Q: What does r²SCAN+D3(BJ)-ATM give for Ta₂NbMo₃C₃ [P3m1]?
A: The E_f is -0.43 eV atom⁻¹.

Q: What does SOGGA give for Hg2Be4S3Se3 [P3m1]?
A: The E_f is -0.55 eV atom⁻¹.

Q: What does SCAN+rVV10 give for Nb4CuSn [I422]?
A: The E_f is 0.00 eV atom⁻¹.

Task: estimate the SevenNet-0 (machine-learned potential) result for SrLaAg₂Ga₂ [P3̄m1].
Answer: E_f -0.44 eV atom⁻¹

Q: What does LDA give for ilmenite-type ZnTiO₃ [R3̄]?
A: The E_f is -2.74 eV atom⁻¹.
In experiments on ZnTiO3 (R-3), the formation enthalpy is -309.1 kcal/mol (298 K).

Q: What does LDA give for In₂TeS₄ [C2/m]?
A: The E_f is -0.43 eV atom⁻¹.

Task: estimate the LDA result for Ca2HgI4 [R-3m].
Answer: E_f -1.68 eV atom⁻¹

Q: What does PBEsol give for Ca₃MgAsSe₂Cl [Immm]?
A: The E_f is -1.67 eV atom⁻¹.

Task: estimate the vdW-DF-cx result for ordered In₀.₅Ga₀.₅As₀.₇₅P₀.₂₅ [R3m] (remark: doubtful: it includes the strain energy of another functional's geometry).
Answer: E_f -0.10 eV atom⁻¹

Task: estimate the PET-OMat-S (machine-learned potential) result for MgZn₂Se₂Te [P3m1].
Answer: E_f -0.72 eV atom⁻¹

Q: What does BEEF-vdW give for Cu₁₀InSn [C2/m]?
A: The E_f is 0.03 eV atom⁻¹.

Q: What does r²SCAN+D3(BJ) give for SrMgIn2 [Fm-3m]?
A: The E_f is -0.37 eV atom⁻¹.